DFT results

According to PBEsol, Ba₂YPaO₆ (Fm3̄m, cubic) (at 2.5 GPa) (remark: doubtful) has a CBM effective mass of 7.69 m₀.